Simulation summary

Crystal, Symmetry, System, Functional, Surface energy referenced to the bulk and molecular H2 [J m-2]
Si, P21/m, "(010) surface, 7.7 Å film, hydrogen-capped", PBEsol, 0.135
SnGe3, Cmcm, "(001) surface, 4.2 Å film, hydrogen-capped", optB88-vdW, 0.364
SnGe2, I-4m2, "(100) surface, 8.4 Å film, hydrogen-capped", PBEsol, 0.377